Computed values

Formula	Case	Theory	Remark	ΔE_seg(Ca) relative to the middle of the film, < 0 if favorable [eV per Ca]
a free-standing (001) film of 6 cation layers cut from monoclinic (P21/c) HfO2	2×1 cell, bare, doped with 1 Ca for Hf and 1 O vacancy per 53 Å² cell, dopants in the second cation layer	PBEsol on r2SCAN+rVV10 geometries	the same calculation in r2SCAN+rVV10 missed its lab check; includes a lasting rearrangement of the host; includes a move of the O vacancy to the surface	-0.871